Calculated properties

When monoclinic Sr$_2$(CO$_3$)(SO$_3$) in Pm, monoclinic is calculated with HSE06, the calculated minimum direct energy gap is 6.59 eV.
We ran r2SCAN+rVV10 on BaP3 in C2/m and found that its heat of formation is -0.82 eV/atom.
When Ca3La2Sb4 in P63/mcm is calculated with r2SCAN+rVV10, the calculated bandgap is 0.23 eV.
We ran PBEsol+DMFT at 600 K, paramagnetic on Ca2VO4 in I4/mmm (double counting: following, kelvin: 600) and found that its energy gap from paramagnetic DMFT is 0.0 eV, its DMFT mass enhancement is 2.0, its Sommerfeld parameter γ per f.u. in dynamical mean-field theory (DMFT) is 28.2 mJ/(mol K²), its largest dynamically screened local magnetic moment along a single axis in the paramagnetic phase (DMFT) is 0.6 μ_B and its largest single-axis instantaneous local moment from dynamical mean-field theory is 1.57 μ_B.
When EuSi2 in P6/mmm is calculated with r2SCAN, the bulk modulus B$_0$ is 67 GPa.
We ran r2SCAN on AgBaF5 in P-1 and found that its mass of F$_2$ liberated in step 1 per unit mass of starting material is 5.6 %.
We ran a study of an altermagnet's splitting in HSE06 (with r2SCAN+U's k-mesh correction) on orthorhombic nickel selenate in Cmcm, orthorhombic and found that its average altermagnetic spin splitting (HSE06) is 0.022 eV.
We ran r2SCAN on ScMn2Ni4Si2 in I4/mmm and found that its atomic volume is 12.9 Å³ per atom.